Computed values

formula; symmetry; theory; volume [Å³ per atom]
Hf2CN; P63/mmc; r²SCAN; 12.3
CuSb₂Tm₆; P6̄2m, #189; r²SCAN; 25.7
HfO₃Rb₂; Cmcm, #63; r²SCAN; 19.3
O₁₂Sb₂Sr₇; R32, #155; r²SCAN; 15.6